Computed values

hexagonal MgCuP (space group P6̄2m, No. 189) | DFT (LDA) | DOS near E_F (about ±0.2 eV): 0.039 states/eV per atom
orthorhombic Zn₂CdSe₂Te (space group Cmc2₁, No. 36) | r2SCAN-L | electron effective mass: 0.11 m₀